Crystal & System & Theory & Remark & Ca off-site displacement Δr [Å] \\
\hline
diamond (C) & $\mathrm{Ca_{C}}$, charge state q = 0 & r2SCAN & rough, as its electronic state depends on the k-points & 0.46 \\